{"compound": "SiO2(101) surface (α-cristobalite) bearing 4.9 OH/nm² as single silanols", "system": "reaction O-Si(nPr)(OMe)2* + H2O → O-Si(nPr)(OH)(OMe)* + MeOH (co-reactant's ligand exchange; following O-H* + Si(nPr)(OMe)3 → O-Si(nPr)(OMe)2* + MeOH; the grafted Si is bonded to one O of the surface), 1.63 nm² surface cell", "method": "r²SCAN+rVV10", "new Si-O bond length in the product [Å]": 1.64, "new H-O bond length in the product [Å]": 0.97}